crystal	symmetry	functional	lowest optical phonon frequency at Γ (imaginary shown as negative) [cm⁻¹]
Cu₂Fe₃Pt₃	Cmmm, no. 65	PET-OMat-S (machine-learned potential)	79.43